r2SCAN run on Ta3Cu2S6 (space group Cmc21) finished: C11 = 210 GPa, C12 = 59.8 GPa, C13 = 53.3 GPa, C22 = 208 GPa, C23 = 50.6 GPa, C33 = 212 GPa
r2SCAN run on ZnNbTi4 (space group C2/m) finished: C44 = 79.7 GPa, C55 = 53.7 GPa, C66 = 70.8 GPa, C15 = 13.2 GPa, C25 = 4.3 GPa, C35 = -10.8 GPa
r2SCAN run on Ga3Pt4Sr2Ge (space group P-4m2) (remark: elastically unstable) finished: C11 = 154 GPa, C12 = 65.6 GPa, C13 = 97.3 GPa, C33 = 146 GPa, C44 = 34.8 GPa, C66 = -4.2 GPa
r2SCAN+rVV10 run on ordered SrTe0.75Se0.25 (space group P2/c) finished: C46 = 10.9 GPa
r2SCAN run on RhNi2Ti3 (space group P2/m) finished: C44 = 62.8 GPa, C55 = 62.5 GPa, C66 = 31.0 GPa, C15 = -25.3 GPa, C25 = 21.3 GPa, C35 = -2.3 GPa
r2SCAN run on CoMn3P4 (space group Pm) finished: C46 = -5.8 GPa
r2SCAN run on SrNi2Sn2 (space group C2/m) (remark: elastically unstable) finished: C44 = 16.5 GPa, C55 = 31.9 GPa, C66 = -5.7 GPa, C15 = 4.9 GPa, C25 = -12.0 GPa, C35 = 0.3 GPa
r2SCAN run on MgSiP2 (space group Pna21) finished: C11 = 125 GPa, C12 = 65.0 GPa, C13 = 37.4 GPa, C22 = 130 GPa, C23 = 53.3 GPa, C33 = 141 GPa
r2SCAN run on PtSc3N (space group Pnma) finished: C44 = 64.4 GPa, C55 = 52.9 GPa, C66 = 68.5 GPa
r2SCAN+U run on Ni4Bi3LaO12 (space group P1) finished: C44 = 74.4 GPa, C55 = 66.8 GPa, C66 = 64.4 GPa, C14 = 5.9 GPa, C15 = -1.6 GPa, C16 = 36.3 GPa
r2SCAN run on AgGeBO4 (space group I-4) finished: C16 = -1.0 GPa
r2SCAN run on Ag3Y2Sr (space group P4/mmm) finished: C11 = 76.2 GPa, C12 = 44.4 GPa, C13 = 40.4 GPa, C33 = 86.4 GPa, C44 = 22.4 GPa, C66 = 29.8 GPa
r2SCAN run on La4NiIr2 (space group C2/m) finished: C11 = 67.7 GPa, C12 = 43.7 GPa, C13 = 42.2 GPa, C22 = 84.8 GPa, C23 = 49.7 GPa, C33 = 70.6 GPa
r2SCAN run on Ta2SrLi2O7 (space group Cmcm) finished: C11 = 128 GPa, C12 = 68.8 GPa, C13 = 65.4 GPa, C22 = 324 GPa, C23 = 137 GPa, C33 = 317 GPa
r2SCAN run on Ti2Ni4Zn3 (space group C2/m) finished: C46 = -3.1 GPa
r2SCAN run on Y2La7 (space group P-31m) finished: C11 = 50.9 GPa, C12 = 15.8 GPa, C13 = 5.9 GPa, C33 = 61.8 GPa, C44 = 16.5 GPa, C15 = 6.6 GPa
r2SCAN+U run on monoclinic WFeSr2O6 finished: C46 = -2.9 GPa
r2SCAN run on Mg2Pt8Sb (space group P4/mmm) finished: C11 = 268 GPa, C12 = 162 GPa, C13 = 155 GPa, C33 = 265 GPa, C44 = 89.6 GPa, C66 = 106 GPa
r2SCAN run on Mn4P6ON12 (space group I-43m) finished: C11 = 232 GPa, C12 = 122 GPa, C44 = 90.2 GPa
r2SCAN run on LuInO3 (space group P63cm) finished: C11 = 237 GPa, C12 = 129 GPa, C13 = 120 GPa, C33 = 289 GPa, C44 = 73.1 GPa
r2SCAN+rVV10 run on C11H15NO2 (space group P21) finished: C11 = 17.5 GPa, C12 = 9.4 GPa, C13 = 10.9 GPa, C22 = 37.9 GPa, C23 = 5.8 GPa, C33 = 23.8 GPa
r2SCAN run on Mn3Fe5 (space group Cmmm) finished: C11 = 236 GPa, C12 = 24.1 GPa, C13 = 118 GPa, C22 = 229 GPa, C23 = 101 GPa, C33 = 142 GPa
r2SCAN+rVV10 run on RhS2O6F2 (space group P-1) finished: C44 = 16.5 GPa, C55 = 15.5 GPa, C66 = 18.1 GPa, C14 = 9.4 GPa, C15 = 2.8 GPa, C16 = -1.6 GPa
r2SCAN run on Mo2PuNaO8 (space group I-4) finished: C11 = 136 GPa, C12 = 60.0 GPa, C13 = 41.7 GPa, C33 = 118 GPa, C44 = 27.7 GPa, C66 = 45.0 GPa
r2SCAN run on Ta5ScC5 (space group C2/m) finished: C44 = 158 GPa, C55 = 195 GPa, C66 = 149 GPa, C15 = -25.3 GPa, C25 = 1.9 GPa, C35 = 28.4 GPa
r2SCAN run on Pd4RuSc5 (space group P4/mmm) finished: C11 = 201 GPa, C12 = 86.1 GPa, C13 = 95.0 GPa, C33 = 187 GPa, C44 = 48.4 GPa, C66 = 46.1 GPa
r2SCAN run on ErCoC6N6 (space group P63/mmc) finished: C11 = 64.6 GPa, C12 = 49.6 GPa, C13 = 57.6 GPa, C33 = 82.3 GPa, C44 = 43.4 GPa
r2SCAN+U run on Cr2GeO4F2 (space group Pnma) finished: C44 = 95.0 GPa, C55 = 85.2 GPa, C66 = 77.4 GPa
r2SCAN+rVV10 run on CrB6H16 (space group P-1) finished: C45 = -0.7 GPa, C46 = 1.1 GPa, C56 = -2.2 GPa
r2SCAN run on Zn3Au2Cu3 (space group Pmmm) finished: C44 = 64.6 GPa, C55 = 62.8 GPa, C66 = 54.6 GPa
r2SCAN run on IrLa2S5 (space group Pbam) finished: C44 = 40.8 GPa, C55 = 47.0 GPa, C66 = 25.4 GPa
r2SCAN+rVV10 run on BiTe2Br4 (space group P-1) finished: C11 = 21.9 GPa, C12 = 11.9 GPa, C13 = 15.7 GPa, C22 = 24.0 GPa, C23 = 15.3 GPa, C33 = 27.1 GPa